Simulation summary

Crystal	Case	Theory	Remark	Result
amorphous In-Ga-Zn-O (In:Ga:Zn = 2:1:3)	O atom (bonded to 2 In, 1 Ga and 1 Zn; 3.02 Å from the defect) at an O vacancy (charge 0; the missing O was bonded to 1 In, 2 Ga and 1 Zn; nearest metals Ga at 1.5 Å, In at 1.9 Å, Zn at 2.0 Å, Ga at 2.4 Å and In at 3.2 Å)	HSE06 on r2SCAN geometries	such values missed their lab check; a learned potential made the glass	quadrupole coupling C_Q of ¹⁷O 2.92 MHz
amorphous oxide of In and Ga in the atomic ratio 1:2	O atom (bonded to 2 In and 2 Ga at 1.86 to 2.36 Å), defect-free quenched configuration #1	HSE06 on r2SCAN geometries	such values missed their lab check; a learned potential made the glass	quadrupole coupling C_Q of ¹⁷O -1.90 MHz
amorphous In-Ga-Zn oxide (In:Ga:Zn = 1:1:4)	O atom (bonded to 1 In, 1 Ga and 2 Zn; 3.19 Å from the defect) at an O vacancy (charge +2; the missing O was bonded to 2 Ga and 1 Zn; nearest metals Zn at 2.6 Å, Ga at 3.0 Å, Zn at 3.1 Å, Ga at 3.1 Å and In at 3.1 Å)	LAK on r2SCAN geometries	such values missed their lab check; a learned potential made the glass; includes a lasting rearrangement of the glass	quadrupole coupling C_Q of ¹⁷O 1.31 MHz
a-InGaZnO₄ obtained at a quenching rate of 3 K ps⁻¹	O atom (bonded to 4 In; to 4 In and 1 Zn without the defect; 2.61 Å from the defect) at an O vacancy holding one H (charge +1; as H on metal; the missing O was bonded to 2 In and 1 Ga; nearest metals Ga at 1.9 Å, In at 2.0 Å, In at 2.4 Å, Ga at 3.3 Å and Zn at 3.4 Å)	r2SCAN meta-GGA	such values missed their lab check; a learned potential made the glass	quadrupole coupling C_Q of ¹⁷O 3.01 MHz; field-gradient asymmetry η 0.60